Computed values

| compound | space group | system | theory | remark | quadrupole coupling eQVzz/h of ²⁷Al [MHz] | field-gradient asymmetry η | net spin on the atom (in its Voronoi cell) [electrons] | net s spin on the atom (in its PAW sphere) [electrons] | net p spin on the atom (in its PAW sphere) [electrons] |
|---|---|---|---|---|---|---|---|---|---|
| wurtzite AlN | P63mc | Ca on Al's site next to Ge on Al's site, charge -1, spin 1/2, about C1 symmetry, nucleus: Al with 4 N at 1.88 to 1.90 Å, 5.15 Å from the atom with the most spin | HSE06 | this charge is never the stable one | 1.89 | 0.63 | 0.004 | 0.002 | 0.001 |